Simulation summary

1. AgSn2Te3 in Immm, #71, +1% uniaxial deformation along [010]: LDA volume 27.7 Å³ per atom
2. Y2CoNiSe6 in R-3: LDA volume 18.6 Å³ per atom
3. NaAgHgGeSSe3 in P1, -2% biaxial strain in the (010) plane: LDA theoretical smallest direct gap 0.325 eV
4. rock-salt GaN in Fm-3m: r²SCAN bulk modulus 246 GPa [experiment: bulk modulus 208 GPa (NaCl type, high-pressure phase, equation-of-state fit, high-pressure X-ray diffraction)]